Simulation summary

With r²SCAN, we obtain for La5Zn2Al [I4/mcm] a number of 3p electrons per aluminum atom in filled states of 2.1 and an occupied Al 3p band center relative to the Fermi level of -1.22 eV. Calculations on BaBi2F12 [P-1] with r2SCAN+rVV10 yield a number of 2p electrons per fluorine atom in filled states of 5.6 and a F 2p-band center vs. VBM (occupied states) of -1.16 eV. Calculations on Zr4InGaN2 [P-6m2] with r²SCAN yield a number of 4d electrons per zirconium atom in filled states of 2.8, an occupied Zr 4d band center relative to the Fermi level of -2.81 eV, a number of 5s electrons per indium atom in filled states of 1.1, an occupied In 5s band center relative to the Fermi level of -5.69 eV, a number of 5p electrons per indium atom in filled states of 2.2 and an occupied In 5p band center relative to the Fermi level of -2.76 eV. With r²SCAN, we obtain for Y12Fe6In [Im-3] a number of 5p electrons per indium atom in filled states of 2.7 and an occupied In 5p band center relative to the Fermi level of -1.50 eV. Calculations on La4Pd10In21 [C2/m] with r²SCAN yield a number of 5s electrons per indium atom in filled states of 1.1, an occupied In 5s band center relative to the Fermi level of -5.70 eV, a number of 5p electrons per indium atom in filled states of 2.0 and an occupied In 5p band center relative to the Fermi level of -3.12 eV. With r2SCAN+rVV10, we obtain for Li2BaGeSe3S [Cm] a number of 5p electrons per barium atom in filled states of 6.0, a Ba 5p-band center vs. VBM (occupied states) of -12.14 eV, a number of 4s electrons per germanium atom in filled states of 1.2, a Ge 4s-band center vs. VBM (occupied states) of -9.40 eV, a number of 4p electrons per germanium atom in filled states of 2.2 and a number of 4p electrons per selenium atom in filled states of 4.9. With r²SCAN, we obtain for Mo9Se11 [P6_3/m] a number of 4d electrons per molybdenum atom in filled states of 5.1, an occupied Mo 4d band center relative to the Fermi level of -2.37 eV, a number of 4p electrons per selenium atom in filled states of 4.3 and an occupied Se 4p band center relative to the Fermi level of -3.03 eV. Calculations on Rb4Cl3F [Cmmm] with r2SCAN+rVV10 yield a number of 4p electrons per rubidium atom in filled states of 6.0, a Rb 4p-band center vs. VBM (occupied states) of -8.40 eV, a number of 3p electrons per chlorine atom in filled states of 5.8, a Cl 3p-band center vs. VBM (occupied states) of -0.60 eV, a number of 2p electrons per fluorine atom in filled states of 5.8 and a F 2p-band center vs. VBM (occupied states) of -0.86 eV. With r²SCAN, we obtain for half-Heusler titanium nickel stannide a number of 5p electrons per tin atom in filled states of 3.2 and a Sn 5p-band center vs. VBM (occupied states) of -2.66 eV. With r²SCAN, we obtain for SrMgPt2Ga4 [Amm2] a number of 5d electrons per platinum atom in filled states of 9.1, an occupied Pt 5d band center relative to the Fermi level of -3.75 eV, a number of 4s electrons per gallium atom in filled states of 1.3, an occupied Ga 4s band center relative to the Fermi level of -6.42 eV, a number of 4p electrons per gallium atom in filled states of 2.3 and an occupied Ga 4p band center relative to the Fermi level of -3.26 eV. Calculations on Rb2KMnCl6 [P2_1/c] with r2SCAN+U+rVV10 yield a number of 4p electrons per rubidium atom in filled states of 6.0, a Rb 4p-band center vs. VBM (occupied states) of -9.10 eV, a number of 3p electrons per potassium atom in filled states of 6.0, a K 3p-band center vs. VBM (occupied states) of -11.92 eV, a number of 3d electrons per manganese atom in filled states of 5.0 and a Mn 3d-band center vs. VBM (occupied states) of -3.83 eV. Calculations on Nd3Cu4Sn4 [Immm] with r²SCAN yield a number of 5d electrons per neodymium atom in filled states of 2.3, an occupied Nd 5d band center relative to the Fermi level of -2.18 eV, a number of 3d electrons per copper atom in filled states of 9.7, an occupied Cu 3d band center relative to the Fermi level of -2.93 eV, a number of 5s electrons per tin atom in filled states of 1.4 and an occupied Sn 5s band center relative to the Fermi level of -7.62 eV.